First-principles data

LDA gives AgAuAl (Amm2) a density of states within about 0.4 eV of the Fermi level of 0.244 states/eV per atom.
HSE06 gives WTa3S8 (P-6m2) a density of states within about 0.4 eV of the Fermi level of 0.388 states/eV per atom.
PBEsol gives Pd3In7 (Im-3m) (remark: doubtful) a density of states within about 0.4 eV of the Fermi level of 0.286 states/eV per atom.
PBEsol gives Ni2Si2TiW (No. 11) (under an applied pressure of 2.5 GPa) a density of states within about 0.4 eV of the Fermi level of 0.615 states/eV per atom.